First-principles data

an adlayer of C2H4 on Ir(211), 1.09 nm² cell / optB88-vdW//rev-vdW-DF2 (remark: lies above a mixture of thinner and denser layers in rev-vdW-DF2) / mean adsorption energy per adsorbate (negative if bound) (4.6 per nm²) -1.58 eV
amorphous hydrogenated silicon carbonitride (a-SiCN:H) containing 39 at.% hydrogen (Si36N22C28H54 model), reaction Si-CH3 + H2S → Si-SH + CH4 of one molecule with one Si-CH3 bond, for one 1.88 Å Si–C bond selected for low transition-state energy, attacked Si coordinated by 1 N and 3 C, leaving C by 3 H and 1 Si, at 106°, 112° and 116° to the breaking bond / r²SCAN+rVV10 (remark: the glass is a bond-switching model) / zero-point correction to the energy of the molecule beside the bond before it reacts (relative to the free gas and the empty glass) 0.05 eV / zero-point correction to the transition-state energy (relative to the free gas and the empty glass) 0.03 eV / zero-point correction to the reaction energy (from the free gas and the empty glass, with the by-product removed to the gas) 0.08 eV
amorphous TiO2 with 4.1 OH per nm², reaction O-[C5H13O2Si]* + MoO2Cl2 → O-MoOCl2(O[C5H13O2Si])* at a full inhibitor layer of trimethoxy(propyl)silane (bound by Si(nPr)(OMe)3 + H* → SiC5H13O2* + CH4O; 2.0 per nm²), 1.46 nm² cell, gas at 10 Pa / transition-state theory on ωB97M-V//r²SCAN+rVV10 (remark: not checked against measurements; an unconfirmed saddle; one patch of a glass that a learned potential made; the product can fall back, so it assumes a further step that takes 1 s; with estimated vibrations) / log10 of the net rate per site in s⁻¹, ignoring competing reactions (250 °C) -9.5 / log10 of the net rate per site in s⁻¹, ignoring competing reactions (400 °C) -10.4 / log10 of the net rate per site in s⁻¹, ignoring competing reactions (550 °C) -11.1
wurtzite GaN, Li(Ga)–H(i) pair, charge -1, C3v symmetry, local vibrational mode: the 6th highest of 6, in a phonon gap / DFT (r2SCAN) / share of the mode's kinetic energy (on the defect's Li) 0.66 / share of the mode's kinetic energy (on a Ga 2.65 Å from the defect's Li, the highest in share of 3 such) 0.05 / share of the mode's kinetic energy (on a Ga 2.65 Å from the defect's Li, the 2nd highest in share of 3 such) 0.05 / share of the mode's kinetic energy (on a Ga 2.65 Å from the defect's Li, the 3rd highest in share of 3 such) 0.04 / share of the mode's kinetic energy (on an N 1.01 Å from the defect's H) 0.03 / angle of the motion from the c axis (for the defect's Li) 2 degrees
aminated monoclinic HfO2(001), with 3.8 bridging NH2 and 3.8 bridging OH per nm², etch step *Hf + *NH2 + HCl(g) → *Hf-Cl + NH3(g) (HCl turning NH2 into NH3), 1.06 nm² slab cell / HSE06-D3(BJ)//r²SCAN+rVV10 (remark: not checked against measurements; a better way to the gas may need less; the surface is metastable, as it has a lower form) / desorption energy of the gaseous product 1.18 eV
isolated system of one neutral aluminum atom and one neutral ruthenium atom, lowest electronic state found, head-on collision, vs. center-of-mass energy / scalar-relativistic LDA (remark: not checked against measurements) / distance of closest approach (at 1 eV) 1.632 Å / distance of closest approach (at 3 eV) 1.565 Å / distance of closest approach (at 10 eV) 1.423 Å / distance of closest approach (at 30 eV) 1.227 Å / distance of closest approach (at 100 eV) 0.981 Å / distance of closest approach (at 300 eV) 0.745 Å
PbTiO3 crystallized in a perovskite lattice, unstressed P4mm structure, pseudo-cubic axes ordered a ≤ b ≤ c / PBEsol on r²SCAN+rVV10 geometries (remark: not checked against measurements; functionals give different forms of the perovskite cell) / mean Born effective charge of Pb along a 3.73 e / mean Born effective charge of Pb along b 3.73 e / mean Born effective charge of Pb along c 3.44 e / mean Born effective charge of Ti along a 6.06 e / mean Born effective charge of Ti along b 6.06 e / mean Born effective charge of Ti along c 5.13 e
gas-phase reaction PH2(NEtMe) → PH2 + NEtMe / a collision-limit estimate on ωB97M-V//PBE0-D3(BJ) (remark: not checked against measurements) / log10 of an upper bound on the high-pressure rate constant in s⁻¹ (200 °C) -11.6 / log10 of an upper bound on the high-pressure rate constant in s⁻¹ (300 °C) -6.3 / log10 of an upper bound on the high-pressure rate constant in s⁻¹ (400 °C) -2.6
2H-WSe2 (space group P63/mmc) with V replacing 2% of the W atoms (3.2×10²⁰ cm⁻³), layered crystal in bulk form, neutral dopant superlattice, r2SCAN+rVV10 cell parameters of the undoped host, SOC excluded / r²SCAN on r²SCAN+rVV10 geometries (remark: not checked against measurements) / band velocity relative to the undoped band's (corrected for the array's band folding, at the Fermi surface) 0.94 / spectral weight kept by the unfolded band (at the Fermi surface) 77 % / share of the band on V (at the Fermi surface) 11 % / share of the band on the replaced atom before doping (at the Fermi surface) 1.4 %
a-In–Ga–Zn–O with cation ratio In:Ga:Zn = 1:3:6, Zn atom (bonded to 4 O; 3.00 Å from the defect) at an O vacancy (charge 0; the missing O was bonded to 1 In and 2 Zn; nearest metals Zn at 1.6 Å, Zn at 1.7 Å, In at 1.9 Å, Zn at 3.0 Å and Zn at 3.0 Å) / DFT (r2SCAN) (remark: such values missed their lab check; a learned potential made the glass) / quadrupole coupling C_Q of ⁶⁷Zn -16.2 MHz / field-gradient asymmetry η 0.54
bare TiN(100), reaction Mo(NtBu)2(NMe2)2 → Mo(NtBu)2(NMe2)* + NMe2* (Mo(NtBu)2(NMe2)2 = bis(tert-butylimido)bis(dimethylamido)molybdenum) at a full inhibitor layer of ethanol (bound by EtOH → C2H5O* + ½ H2; 6.7 per nm²), less one molecule per cell,, 1.78 nm² cell, gas at 10 Pa / transition-state theory on r²SCAN+rVV10 (remark: not checked against measurements; a product has no bond to the surface, and might desorb; with estimated vibrations) / log10 of the reverse rate constant in s⁻¹ (250 °C) 4.5
the gas-phase dissociative electron attachment e⁻ + InCl2(OMe) → InCl2⁻ + OCH3 / PBE0-D3(BJ)//ωB97X-D3(BJ) (remark: not checked against measurements) / thermochemical threshold energy at 0 K -0.57 eV